formula & system & method & remark & gallium-71 quadrupolar coupling C_Q [MHz] & asymmetry η$_{Q}$ of the quadrupole coupling tensor \\
\hline
low-density amorphous InGaZnO$_{4}$ (5.24 g/cm³) & Ga atom (with a share of the trapped electrons; neighbours O at 1.88, 1.89 and 1.90 Å; nearest metal Ga at 2.57 Å; 1.6 Å from the defect) at an O vacancy (charge 0; the missing O was bonded to 2 Ga and 2 Zn; nearest metals Ga at 1.5 Å, Ga at 1.6 Å, Zn at 2.5 Å, Zn at 3.3 Å and Zn at 3.6 Å) & r2SCAN & such values missed their lab check; a learned potential made the glass & 15.6 & 0.25 \\